Simulation summary

Q: What does DFT (PBEsol) give for phosphorus incorporated on the oxygen sublattice (P_O) in tetragonal F1 O1 Sc1 in P4₁2₁2, #92 (site fraction 1/16) (remark: doubtful)?
A: The computed largest gap near E_F is 1.537 eV.

Task: estimate the r2SCAN+D3(BJ) result for ZnWO4 in P2/c.
Answer: computed largest gap near E_F 3.287 eV and computed energy gap between occupied and unoccupied states 3.287 eV